Simulation summary

* Li2TlGaSe4 [I-4]: PET-OMAD-S+D3(BJ) (machine-learned potential) B0 38 GPa
* Cu4RhCa [F-43m], at the lattice parameters of CaAgCu4: r²SCAN mean NN distance 2.646 Å, average Rh-site bond length (16 nearest neighbors) 2.979 Å
* InTi2O [P6_3/mmc]: GGA-PBEsol E_f -1.42 eV atom⁻¹
* Ta2Nb2TiN5 [P3m1]: GGA-PBEsol DOS within ~0.2 eV of EF 0.290 states/eV per atom, Hill shear modulus 220.4 GPa, isotropic Young's modulus in the Voigt–Reuss–Hill (VRH) scheme 541.5 GPa, C11 611.1 GPa, C12 206.0 GPa, C13 137.5 GPa